When CH₂CoO₃ (space group R-3, No. 148) is calculated with r2SCAN+U+rVV10, the Pugh's ductility index (B/G) is 1.43, the speed of sound (longitudinal) is 4.08 km/s, the shear sound velocity is 2.45 km/s, the mean sound velocity vm is 2.71 km/s, the Debye temperature (ΘD) is 368 K and the minimum lattice thermal conductivity is 1.0 W m⁻¹ K⁻¹.